SiMe3(OH) adsorbed on Ru(0001), with a quarter layer of O in hcp hollows (2×2), coverage 0.99 per nm², intact by r2SCAN+rVV10 → shortest interfacial O-Ru bond, adsorbate O to substrate Ru 2.22 Å, d_min(H···O) of O-H···O hydrogen bonds, adsorbate H to acceptor 2.04 Å, largest change in Si-O bond length on adsorption 0.048 Å, largest change in Si-C bond length on adsorption -0.017 Å, largest change in O-H bond length on adsorption 0.015 Å